First-principles data

We ran ωB97M-V//r2SCAN+rVV10 on the ligand transfer F* + GaCl3 → Cl* + GaFCl2, which hands Cl to a top Al atom (originally bonded to 2 O and 2 F) on fluorinated α-Al<sub>2</sub>O<sub>3</sub> (0001) surface with an F coverage of 10.2 nm⁻² (surface area of 1.37 nm² per cell) (remark: not checked against measurements; the starting site has a lower form) and found that its energy of the most stable bound configuration located relative to reactants at infinite separation is -1.24 eV and its ΔE<sub>r</sub> from the lowest-energy bound state found to the separated products is 1.78 eV.